Ga2Zn6Ag3BO12 [I222, No. 23] was studied in GAM, where its computed band gap equals 0.58 eV.
The (010) surface of CuP4 [P21/c] (7.3 Å film) was studied in hybrid DFT (HSE06), where its computed band gap equals 0.00 eV.
AgCuNaPS4 [I-4, No. 82] was studied in DFT (r2SCAN), where its computed band gap equals 2.01 eV.
Pb2Sc [P21/m, No. 11] was studied in hybrid DFT (HSE06), where its computed band gap equals 0.00 eV.
Within AM05, a PtRh4Ta5(101) slab [P4/mmm, No. 123] (11.2 Å film) is found to have a computed band gap of 0.00 eV.
The (010) surface of MnNi5 [Cmmm] (15.7 Å film) was studied in HSEsol, where its computed band gap equals 0.00 eV.
Al2Ga3InP3Sb2As [P1, No. 1] was studied in DFT (r2SCAN), where its computed band gap equals 0.54 eV.
A 2D sheet of Si2Te3 (silicon telluride) [P-31m, No. 162] (2 layers) was studied in DFT (LDA), where its computed band gap equals 0.00 eV. In experiments on bulk Si2Te3 (hexagonal, P-31c), the band gap is 1.89 eV.
an IrY2Si2(010) slab [C2/m, No. 12] (4.2 Å film) was studied in DFT (PBEsol), where its computed band gap equals 0.00 eV.
Al4NiSc2Si2 [I4/mmm, No. 139] was studied in vdW-DF3-opt2, where its computed band gap equals 0.00 eV.
Within hybrid DFT (HSE06), Ir2Fe [C2/m, No. 12] (remark: not the ground state) is found to have a computed band gap of 0.00 eV.
The (100) surface of LaZnRhGe2 [I-4m2] (8.3 Å film) was studied in optB88-vdW, where its computed band gap equals 0.00 eV.
Within PBEsol0, Sn2Ge2RuP4 [P1, No. 1] is found to have a computed band gap of 2.08 eV.
Within DFT (PBEsol), VZr2Ta3Hf3 [R3, No. 146] is found to have a computed band gap of 0.00 eV.
a Pd4Sc2LaMg(11-20) slab [R-3m, No. 166] (6.8 Å film) was studied in r²SCAN+D3(BJ)-ATM, where its computed band gap equals 0.00 eV.
Ag4Ca2Ba2Te3SF4 [I4mm, No. 107] was studied in DFT (PBEsol), where its computed band gap equals 1.11 eV.
Within WC, a film with its surfaces parallel to the (010) planes of SrWO4 (strontium tungstate) (about 12 Å thick (on the ordered crystal's own axes), with Se for the outermost O) is found to have a computed band gap of 1.15 eV.
Within HSE12s, a film with its surfaces parallel to the (101) planes of ZnRh5 (about 10 Å thick ({331} on the underlying cubic axes)) is found to have a computed band gap of 0.00 eV.
BeZn2Te2Se [Cm] was studied in DFT (PBEsol), where its computed band gap equals 1.33 eV.
a HfAs(001) slab [Cmcm, No. 63] (4.4 Å film) was studied in BEEF-vdW, where its computed band gap equals 0.00 eV.
Within mTASK, a Mo4BSi(101) slab [P4/mcc, No. 124] (9.2 Å film) is found to have a computed band gap of 0.00 eV.
Within DFT (PBEsol), GaNb4Ge [P4/mcc, No. 124] is found to have a computed band gap of 0.00 eV.
Within GAM, CrNaK2H6 [Fm-3m, No. 225] is found to have a computed band gap of 2.10 eV.
Within HSE12, an Al2CuAsSe2(100) slab [I-4m2, No. 119] (9.9 Å film) is found to have a computed band gap of 0.20 eV.